Simulation summary

surface decomposition of CH3NCH2* to CH3NCH* + H* on the Si termination of TiSi2(111) in the C54 phase / rev-vdW-DF2 (remark: not checked against measurements) / reaction energy (each species adsorbed separately): 0.17 eV
non-crystalline TiO2 with 4.1 surface OH groups per square nanometer, reaction Ru(tmm)(CO)3 → Ru(tmm)(CO)2* + CO (Ru(tmm)(CO)3 = tricarbonyl(trimethylenemethane)ruthenium) at a full inhibitor layer of butanethiol (bound by BuSH + OH* → C4H9S* + H2O; 2.7 per nm²), less one molecule per cell,, 1.46 nm² cell / optB88-vdW//r2SCAN+rVV10 (remark: not checked against measurements; one patch of a glass that a learned potential made) / reaction energy (from the separated reactants to the adsorbed products): 0.58 eV / reaction energy (from the separated reactants to the separated products): 0.76 eV
surface reaction Mo(NH)F2(ads) → MoF2(ads) + NH(ads) on Mo/N-terminated β-Mo2N(001) / r2SCAN+rVV10//rev-vdW-DF2 (remark: this method puts whole depositions too far uphill) / reaction energy (each species adsorbed separately): 0.25 eV
the reaction AlH2(acac)* → AlH2* + acac* on Al/Rh-terminated RhAl(110), acac: acetylacetonate / optB88-vdW//rev-vdW-DF2 (remark: this method puts whole depositions too far uphill) / reaction energy (each species adsorbed separately): 1.53 eV
H-covered AlN(0001), reaction Ga(CH3)3(g) + H* → Ga(CH3)2* + CH4(g) (exchange with a surface group; the molecule's C atom bonds to the surface group's H atom, and the rest of the molecule stays on the surface) at a surface Al atom, H on three top atoms in four, 1.00 nm² cell / HSE06-D3(BJ)//r2SCAN+rVV10 (remark: not checked against measurements; other bonds change too; the product isn't quite the equation's) / reaction energy (from the separated reactants to the separated products): -0.30 eV / reaction energy (from the separated reactants to the adsorbed products, before desorption): -0.46 eV / desorption energy of the gaseous product: 0.16 eV
amorphous WO3 with 4.1 OH per nm² (a model of tungsten's native oxide), reaction O-H* + Hf(NMe2)4 → O-Hf(NMe2)3* + HNMe2 (with further changes of bonds; Hf(NMe2)4 = tetrakis(dimethylamido)hafnium), 1.46 nm² cell / optB88-vdW//r2SCAN+rVV10 (remark: not checked against measurements; includes a surface proton's move; one patch of a glass that a learned potential made; other bonds change too) / reaction energy (from the separated reactants to the separated products): -3.47 eV
elementary step COH* → OH* + C* on the silicon-terminated (011) surface of PtSi (indexed with b < a < c) / optB88-vdW//rev-vdW-DF2 (remark: not checked against measurements; the surface itself rearranges) / reaction energy (each species adsorbed separately): -0.63 eV
the reaction Hf(N(CH3)2)2(NH2)* + H* → Hf(N(CH3)2)(NH2)* + HN(CH3)2* on Hf/N-terminated HfN(100) / rev-vdW-DF2 (remark: this method puts whole depositions too far uphill; the program warned about an electronic state) / reaction energy (each species adsorbed separately): 0.62 eV